| Formula | Space group | System | Method | Result |
|---|---|---|---|---|
| trigonal HMo$_2$Tc | P-3m1 | - | PBEsol | volume 11.7 Å³ per atom |
| trigonal Ca$_2$F$_2$O$_2$ | P-3m1 | - | HSE06, on the structure from r2SCAN, of the electrons alone, at long wavelengths | birefringence in HSE06 0.048; refractive index in HSE06 1.548 |
| HgNbTe2 | P-6m2 | - | r2SCAN+rVV10 | volume 28.5 Å³ per atom |
| trigonal Br$_2$CsGeI | P3$_1$ | - | r2SCAN+rVV10 | formation energy -1.13 eV per atom |
| Ho3ScO6 | R-3 | - | r²SCAN | electronic permittivity 3.87; lowest optical vibration 86 cm⁻¹; highest vibration at Γ, with the longitudinal shift 648 cm⁻¹; largest principal refractive index 1.97; largest principal Born charge of Sc 4.49 e |
| tetragonal RuSi$_3$Sr | I4mm | - | PBE | volume 18.4 Å³ per atom |
| trirutile-type MgO$_6$Ta$_2$ | - | - | a learned potential, harmonic, on a structure that the potential relaxed and DFT didn't | lowest optical phonon at Γ (negative if imaginary) by a learned potential -21 cm⁻¹; highest phonon at Γ without the LO shift by a learned potential 905 cm⁻¹; lowest phonon among the waves that double the cell (negative if imaginary) by a learned potential -26 cm⁻¹; most imaginary phonon (negative, or 0 if there is none) by a learned potential -26 cm⁻¹; top of the phonon spectrum by a learned potential 914 cm⁻¹ |
| hexagonal BaIn$_2$P$_2$ | P6$_3$/mmc | temperature: 300 | r²SCAN | lattice thermal conductivity in its best direction at 300 K by the Boltzmann equation in r2SCAN 7.44 W/(m K); lattice thermal conductivity in r2SCAN at 300 K in the worst direction 4.66 W/(m K); ratio of the lattice thermal conductivity in r2SCAN at 300 K in the best direction to that in the worst 1.6; mean lattice thermal conductivity with one isotope of each element at 300 K by the Boltzmann equation in r2SCAN 6.55 W/(m K); mean width of the phonons, as a share of their frequency, in r2SCAN at 300 K 1.3 %; share of the heat-carrying phonons' scattering that is by four-phonon collisions at 300 K by the Boltzmann equation in r2SCAN 9 % |
| NaAlSnS4 | I-4 | no spin | r²SCAN | volume 25.7 Å³ per atom |
| Na2AuC6 | P-3m1 | - | PBE | volume 15.5 Å³ per atom |
| rhombohedral KTe$_2$Y | R-3m | - | HSE06 | calculated band gap 2.02 eV |
| trigonal CMgN$_2$V$_2$ | P-3m1 | - | r²SCAN | density 5.09 g/cm³; energy above competing phases 47 meV/atom; cohesive energy 5.67 eV/atom; states at Fermi level 0.31 per eV per atom |
| orthorhombic As$_2$RhRu | Pmn2$_1$ | - | isotropic Eliashberg theory in r2SCAN | superconducting temperature by isotropic Eliashberg theory 1.0 K |
| orthorhombic InO$_4$Sb | Cmmm | - | HSE06 | magnetic moment 0.00 μB per atom |
| tetragonal GeHfTe | P4/nmm | - | r²SCAN | resistivity at 300 K of a square wire 8 nm wide in r2SCAN 34.0 μΩ cm |
| hexagonal NbS$_2$Tl | P-6m2 | - | r2SCAN+rVV10 | width of the hyperbolic range of photon energy 0.00 eV; chroma C* 5; lightness L* 68; redness a* -3; yellowness b* -4; least plasma energy over polarisations 1.94 eV |
| orthorhombic FH | Cmc2$_1$ | - | r²SCAN | hydrostatic piezoelectric coefficient 10.1 pC/N; least principal strain coefficient in a field along the polar axis -4.1 pC/N; largest piezoelectric shear coefficient 14.8 pC/N; largest coupling of a shear thickness vibration 4.0 % |
| LuNiIrB | P1 | - | r²SCAN | volume 14.0 Å³ per atom |
| orthorhombic ISbSe | Pnma | - | r2SCAN+rVV10, averaged at 300 K | mean hole mass 1.21 mₑ |
| trigonal As$_2$LiMgY | P3m1 | - | HSE06 | calculated least direct gap 2.45 eV; density 4.16 g/cm³; energy above competing phases 33 meV/atom |
| hexagonal CuGeSr | P-6m2 | - | r²SCAN | width of the clear window above the lowest plasmon 0.00 eV; width of the hyperbolic range of photon energy 0.38 eV; chroma C* 12; lightness L* 85; redness a* -6; yellowness b* 11 |
| Y2Ru2Ge | Immm | - | r²SCAN | density 7.56 g/cm³; energy above competing phases 110 meV/atom; cohesive energy 5.46 eV/atom; states at Fermi level 0.62 per eV per atom |
| orthorhombic Ca$_2$N$_3$Nb | Cmc2$_1$ | - | r2SCAN+rVV10 | volume 14.1 Å³ per atom |
| trigonal Ge$_7$Pb$_2$Te$_9$ | P31m | - | r2SCAN+rVV10 | volume 28.9 Å³ per atom |
| orthorhombic BeO$_2$Ra | Cmce | - | r²SCAN | density 7.93 g/cm³; cohesive energy 5.53 eV/atom |
| monoclinic LiO$_5$SbSi | Cc | - | r²SCAN | formation energy -2.29 eV per atom |
| tetragonal HSeTl | I4/m | - | r²SCAN | electronic permittivity by r2SCAN 7.31 |
| trigonal AlN$_4$Nb$_2$Sc | P-3m1 | - | an independent-particle absorption spectrum (r2SCAN+rVV10, shifted to HSE06's gap) | birefringence at 589 nm 0.609; refractive index at 589 nm 4.52; calculated height of the onset of absorption above the band gap 0.09 eV |
| orthorhombic K$_3$NbSeTe$_3$ | Pnma | - | HSE06 | calculated band gap 1.99 eV |
| rhombohedral CsF$_3$Sn | R3c | - | HSE06 | calculated least direct gap 4.97 eV; calculated band gap with spin-orbit coupling 4.81 eV |
| cubic MgPt$_8$Sc$_3$Zr$_4$ | Pm-3m | - | PBEsol | density 12.26 g/cm³; states at Fermi level 0.75 per eV per atom |
| orthorhombic Rh$_2$YZn$_3$ | Pma2 | - | PBEsol | formation energy -0.52 eV per atom |